Within PBEsol, CdAg2SiS3Se in Cm is found to have a lowest optical phonon at the zone centre (negative if imaginary) of 33.95 cm⁻¹.
MnCu2SiS4 in I-42m was studied in PET-OMat-S (machine-learned potential), where its lowest optical phonon at the zone centre (negative if imaginary) equals 81.09 cm⁻¹.
Within PET-MAD-S 1.6 (machine-learned potential), ScPt3Al2 intermetallic in P6_3/mmc is found to have a lowest optical phonon at the zone centre (negative if imaginary) of 52.41 cm⁻¹.
Within PBEsol, Sc2HfGa intermetallic in P4/mmm is found to have a lowest optical phonon at the zone centre (negative if imaginary) of 110.8 cm⁻¹.
Within rVV10, Ti2PSe2 in R-3m is found to have a lowest optical phonon at the zone centre (negative if imaginary) of 92.24 cm⁻¹.
Ag3Te2 (silver telluride) in P-42_1m was studied in PBEsol, where its lowest optical phonon at the zone centre (negative if imaginary) equals 39.40 cm⁻¹.
Within MACE-MPA-0 (machine-learned potential), Fe4IrAl5 intermetallic in P4/mmm is found to have a lowest optical phonon at the zone centre (negative if imaginary) of 81.32 cm⁻¹.
Within PET-OMat-S (machine-learned potential), TaNi5 in Cmmm is found to have a lowest optical phonon at the zone centre (negative if imaginary) of 147.0 cm⁻¹.
Within PBEsol, Au2CuSn4 in C2/m is found to have a lowest optical phonon at the zone centre (negative if imaginary) of 37.84 cm⁻¹.
TaPtAl intermetallic in F-43m was studied in PET-OMat-S (machine-learned potential), where its lowest optical phonon at the zone centre (negative if imaginary) equals 179.7 cm⁻¹.
YTiIr2Al in I-4m2 was studied in PBEsol, where its lowest optical phonon at the zone centre (negative if imaginary) equals 104.6 cm⁻¹.
Zn2HgS2Se in R3m was studied in MACE-MPA-0 (machine-learned potential), where its lowest optical phonon at the zone centre (negative if imaginary) equals 33.92 cm⁻¹.
Within MACE-MPA-0 (machine-learned potential), NiCu2Al2 intermetallic in Cm is found to have a lowest optical phonon at the zone centre (negative if imaginary) of 129.8 cm⁻¹.
Within PET-OMat-S (machine-learned potential), La3IrSn3Ge2 (lanthanum iridium tin germanide) in P-62m is found to have a lowest optical phonon at the zone centre (negative if imaginary) of 39.44 cm⁻¹.
Ba2InO4 (barium indium oxide) in I4/mmm was studied in SevenNet-l3i5 (machine-learned potential), where its lowest optical phonon at the zone centre (negative if imaginary) equals 65.04 cm⁻¹.
Sn4PSe3 in I4/mmm was studied in PET-MAD-S 1.6 (machine-learned potential), where its lowest optical phonon at the zone centre (negative if imaginary) equals -27.40 cm⁻¹.
TaMnFeSn intermetallic in F-43m was studied in PBEsol, where its lowest optical phonon at the zone centre (negative if imaginary) equals 160.4 cm⁻¹.
Within PBEsol, AlIn2N2As in Imm2 is found to have a lowest optical phonon at the zone centre (negative if imaginary) of 100.1 cm⁻¹.
CaLaCuGa intermetallic in F-43m was studied in PET-MAD-S 1.6 (machine-learned potential), where its lowest optical phonon at the zone centre (negative if imaginary) equals 37.87 cm⁻¹.
Within MACE-MPA-0 (machine-learned potential), Ir2PtNiAl4 in P4mm is found to have a lowest optical phonon at the zone centre (negative if imaginary) of 57.75 cm⁻¹.
Within PBEsol, BaMg3Ga2 intermetallic in C2/m is found to have a lowest optical phonon at the zone centre (negative if imaginary) of 65.00 cm⁻¹.
Y3Pd2 intermetallic in P4/mbm was studied in MEAM (force field), where its lowest optical phonon at the zone centre (negative if imaginary) equals 96.39 cm⁻¹.
LaIr2SnSb in P4/nmm was studied in MACE-MPA-0 (machine-learned potential), where its lowest optical phonon at the zone centre (negative if imaginary) equals 37.89 cm⁻¹.
HfTiNiSi3 (hafnium titanium nickel silicide) in Amm2 was studied in MACE-MPA-0 (machine-learned potential), where its lowest optical phonon at the zone centre (negative if imaginary) equals 101.8 cm⁻¹.
Within PBEsol, Pd2AuCuSn4 intermetallic in P-3m1 is found to have a lowest optical phonon at the zone centre (negative if imaginary) of 58.78 cm⁻¹.
Cu6InSn intermetallic in P-6m2 was studied in MACE-MPA-0 (machine-learned potential), where its lowest optical phonon at the zone centre (negative if imaginary) equals 73.84 cm⁻¹.
BaTlSb in P63mc was studied in PET-OMat-S (machine-learned potential), where its lowest optical phonon at the zone centre (negative if imaginary) equals 37.57 cm⁻¹.
PdAgZn2 intermetallic in P4/mmm was studied in PBEsol, where its lowest optical phonon at the zone centre (negative if imaginary) equals 89.28 cm⁻¹.
La3Ga2Ge4 (lanthanum gallium germanide) in C2/m was studied in PBEsol, where its lowest optical phonon at the zone centre (negative if imaginary) equals 58.42 cm⁻¹.
Within PBEsol, platinum digermanide in Fm-3m is found to have a lowest optical phonon at the zone centre (negative if imaginary) of 164.6 cm⁻¹.
Within PET-MAD-S 1.6 (machine-learned potential), Rh2Pt7 intermetallic in P-31m is found to have a lowest optical phonon at the zone centre (negative if imaginary) of 70.09 cm⁻¹.
zinc indium selenide in P3m1 was studied in PET-OMat-S+D3(BJ) (machine-learned potential), where its lowest optical phonon at the zone centre (negative if imaginary) equals 22.09 cm⁻¹.